Calculated properties

Formula	Space group	Method	Average Bader volume of Na [Å³]	Average Bader volume of Co [Å³]	Average Bader volume of Mn [Å³]	Average Bader volume of Se [Å³]
NaCoMnSe3	P21/m	DFT-r2SCAN	10.2	13.1	12.1	33.4